1. Si dangling bond (backed by three O) with P in place of the Si near the interface of SiO2 on Si0.75Ge0.25(110) strained to Si, at a depth of 4.3 Å in amorphous SiO2 from interface 2: HISS (remark: one site in one model; shallow levels aren't counted) charge state stable throughout the band gap of Si0.75Ge0.25 0.00 e
2. a Si dangling bond (backed by two Ge and one Si) with added F near the interface of HfO2/SiO2 on Si0.75Ge0.25(001) strained to Si, 0.6 Å into the Si0.75Ge0.25 from interface 4, the lower (001) face of Si0.75Ge0.25 against SiO2: HSE06 (remark: one site in one model; shallow levels aren't counted; a lower structure may be missing) charge state stable throughout the band gap of Si0.75Ge0.25 0.00 e